First-principles data

Calculations on an adlayer of atomic F on Al-terminated γ-TiAl(110) (1.37 nm² cell) with rev-vdW-DF2 (remark: lies above a mixture of thinner and denser layers in rev-vdW-DF2) yield a work function (4.4 per nm²) of 4.32 eV and a mean Bader charge per adsorbate (4.4 per nm²) of -0.94 e. With LAK + Boltzmann transport with a constant mean free path, we obtain for Ti2Cu [I4/mmm, no. 139] (r2SCAN-relaxed structure) (remark: the same calculation in r2SCAN missed its lab check) an ordinary weak-field Hall coefficient at 295 K (negative if electron-like) (field along a) of 6.15 ×10⁻¹⁰ m³/C, an ordinary weak-field Hall coefficient at 295 K (negative if electron-like) (field along c) of 1.63 ×10⁻¹⁰ m³/C and an ordinary weak-field Hall coefficient at 295 K (negative if electron-like) (averaged over directions) of 4.64 ×10⁻¹⁰ m³/C. With r²SCAN-D4//ωB97X-D3(BJ), we obtain for gaseous AlMe2(NEt2) (name: (diethylamido)dimethylaluminium) (remark: not checked against measurements; the ion is at best metastable) an adiabatic electron affinity of -0.06 eV and an anion vertical detachment energy of 0.57 eV. Calculations on the reaction MoCl5 → MoCl5* (between the inhibitors) at a full inhibitor layer of aniline (bound by aniline + OH* → C6H6N* + H2O; 3.6 per nm²) on (0001) surface of wurtzite CoO bearing 5.7 bridging OH groups per square nanometre, representing cobalt native oxide (A = 1.40 nm² per cell) with HSE06-D3(BJ)//r²SCAN+rVV10 (remark: not checked against measurements; its electronic state is in doubt; the top may be a constrained point on the way into the layer) yield a transition-state energy (relative to the separated reactants) of -1.19 eV. With RPBE//r²SCAN+rVV10, we obtain for the reaction O-H* + MoO2Cl2 → O-MoO2Cl* + HCl (first ligand exchange) on 2×1-reconstructed Ge(100) with OH and H sharing each dimer and no alternation of the OH side along the row (A = 1.28 nm² per surface cell) (remark: not checked against measurements) an adsorption energy before reaction (negative if bound) of 0.08 eV, a reaction energy (from the separated reactants to the separated products) of 0.40 eV, a reaction energy (from the separated reactants to the adsorbed products, before desorption) of 0.53 eV and a desorption energy of the gaseous product of -0.13 eV. With transition-state theory on r²SCAN+rVV10, we obtain for the reaction [C4H7O]* + Ru(EtCp)2 → EtCp* + [C4H7O]Ru(EtCp)* (Ru(EtCp)2 = bis(ethylcyclopentadienyl)ruthenium) at a full inhibitor layer of butanal (bound by butanal → C4H7O* + ½ H2; 4.0 per nm²) on clean W(110) (1.48 nm² surface unit cell, gas-phase pressure of 10 Pa) (remark: not checked against measurements; from a constrained structure, not a true saddle; with estimated vibrations) a log10 of the prefactor of the reaction from the adsorbed state in s⁻¹ (250 °C) of 12.6 and a log10 of the rate constant of the reaction from the adsorbed state in s⁻¹ (250 °C) of -38.3. Calculations on the gas-phase dissociative ionization e⁻ + BuPO3H2 → CH3CH2CH2CH2PO2OH + H⁺ + 2 e⁻ (parent molecule: butylphosphonic acid) with r²SCAN-D4//ωB97X-D3(BJ) (remark: not checked against measurements) yield a thermochemical threshold energy at 0 K of 18.03 eV. With RPBE//rev-vdW-DF2, we obtain for dissociation of adsorbed CHCC into CCC* and H* on Si-terminated TaSi2(10-12) (remark: the surface itself rearranges) an activation barrier from the adsorbed reactant of 1.32 eV. Calculations on an In atom (bonded to 5 O at 2.05 to 2.23 Å) (the higher in coupling of 2 such) in a-InZnO (In:Zn = 5:1) (pristine structure from quench run 2) with r²SCAN with semicore states (remark: such values missed their lab check, which had only other elements; a learned potential made the glass) yield a quadrupole coupling C_Q of ¹¹⁵In of 240 MHz. Calculations on an In atom (bonded to 6 O; 3.89 Å from the defect) at an O vacancy (charge 0; the missing O was bonded to 1 In and 2 Ga; nearest metals Ga at 1.5 Å, Ga at 1.5 Å, In at 2.3 Å, Ga at 2.7 Å and Ga at 3.5 Å) in non-crystalline In–Ga–Zn oxide with [In]:[Ga]:[Zn] = 2:3:1 with DFT-r2SCAN (remark: such values missed their lab check, which had only other elements; a learned potential made the glass) yield a quadrupole coupling C_Q of ¹¹⁵In of 308 MHz and a field-gradient asymmetry η of 0.62. Calculations on the reaction C2H5* → C2H4* + H* on Ru(0001) with harmonic transition-state theory on RPBE//rev-vdW-DF2 yield a log10 of the forward rate constant in s⁻¹ (200 °C) of 9.6, a log10 of the forward rate constant in s⁻¹ (300 °C) of 10.1, a log10 of the forward rate constant in s⁻¹ (400 °C) of 10.5 and a log10 of the backward rate constant in s⁻¹ (300 °C, per site at unit coverages) of 7.7. With ωB97M-V//r²SCAN+rVV10, we obtain for Ta(NMe2)5 adsorbed on α-cristobalite SiO2(101) with 4.9 single silanols per nm² (coverage 0.61 per nm², reacted: TaC10H31N5 (with H from the surface, on O)) (remark: the same calculation in r2SCAN+rVV10 missed its lab check; other products may be lower) a reactive adsorption energy from the gas (negative if exothermic) of -2.08 eV.